Calculated properties

V3Cr2Sc3Co4O16 (P2) by r²SCAN → ΔE vs. competing phases 39 meV per atom
PbKCl3 (Pnma) by r²SCAN+rVV10 → ΔE vs. competing phases 33 meV per atom
AlMgYSiO6 (Ibca) by r²SCAN → ΔE vs. competing phases 31 meV per atom
Cd2Tl6Br3Cl7 (Cm) by r²SCAN+rVV10 → ΔE vs. competing phases 46 meV per atom
Ca2Pd6Si (R-3m) by r²SCAN → ΔE vs. competing phases -37 meV per atom, electronic DOS g(EF) 0.20 per eV per atom
MnNaCsAs2O6 (P21) by r²SCAN+U → ΔE vs. competing phases 33 meV per atom
TiSi39C40 (Pm) by r²SCAN → ΔE vs. competing phases 30 meV per atom
Mn3Li3O8 (R-3m) by r²SCAN → ΔE vs. competing phases 76 meV per atom, electronic DOS g(EF) 0.41 per eV per atom
Al2ZnCuSi3BN8 (P-4) by HSE → ΔE vs. competing phases 115 meV per atom
NaTaSe2 (P63/mmc) by r²SCAN+rVV10 → ΔE vs. competing phases -17 meV per atom
Zr12Pb5N8 (P-6m2) by r²SCAN (remark: with spin-orbit coupling) → ΔE vs. competing phases 63 meV per atom
Be2MgTe3 (Cmc21) by r²SCAN+rVV10 → ΔE vs. competing phases 34 meV per atom
HfPd2Zn (I4/mmm) by r²SCAN → ΔE vs. competing phases -1 meV per atom, electronic DOS g(EF) 0.27 per eV per atom
AlCoCaSrO5 (P212121) by r²SCAN → ΔE vs. competing phases 52 meV per atom
Ga5Hf14Sc2C10Br (P-6m2) by r²SCAN → ΔE vs. competing phases 34 meV per atom, electronic DOS g(EF) 0.21 per eV per atom
PbSrTe2 (I41/amd) by r²SCAN+rVV10 → ΔE vs. competing phases 14 meV per atom
PbLu5Y6O18 (Pm) by r²SCAN → ΔE vs. competing phases 77 meV per atom
ZnRe6Mo2W3Hf6 (C2) by r²SCAN → ΔE vs. competing phases 22 meV per atom, electronic DOS g(EF) 0.58 per eV per atom
Mg12Be12Al3Si22P47 (P1) by LAK → ΔE vs. competing phases 97 meV per atom
TaHf4Ba5N10 (P4/n) by r²SCAN+rVV10 (remark: with spin-orbit coupling) → ΔE vs. competing phases 31 meV per atom
Li2SnBr6 (P42/mnm) by r²SCAN → ΔE vs. competing phases 55 meV per atom
Co8FeTa3 (C2/m) by r²SCAN → ΔE vs. competing phases 81 meV per atom, electronic DOS g(EF) 0.70 per eV per atom
MoScGe (Pnma) by r²SCAN → ΔE vs. competing phases -5 meV per atom
TiAsTe4 (Cm) by r²SCAN+D4 → ΔE vs. competing phases 31 meV per atom, electronic DOS g(EF) 0.02 per eV per atom
La2O6Se (C2/c) by HSE → ΔE vs. competing phases -84 meV per atom
Sc2O2Te (P21/m) by r²SCAN+rVV10 → ΔE vs. competing phases -16 meV per atom
ZnSiAs2 (P-42c) by r²SCAN → ΔE vs. competing phases 24 meV per atom
Pt2NiHf3 (Cmcm) by r²SCAN → ΔE vs. competing phases 23 meV per atom, electronic DOS g(EF) 0.50 per eV per atom
ZnBe8Cu2Pt (R3m) by r²SCAN → ΔE vs. competing phases 36 meV per atom, electronic DOS g(EF) 0.14 per eV per atom
TaFeO4 (P2/c) by HSE → ΔE vs. competing phases 14 meV per atom
BiNbO4 (C2/c) by r²SCAN (remark: with spin-orbit coupling) → ΔE vs. competing phases 32 meV per atom
Na3LiMgS3O12 (Ia-3) by r²SCAN → ΔE vs. competing phases 35 meV per atom